Computed values

1. (1 0 0) Sr<sub>2</sub>CdAs<sub>2</sub> surface in Cmc2<sub>1</sub>, 8.8 Å slab: DFT (r2SCAN) surface formation energy 0.92 J m-2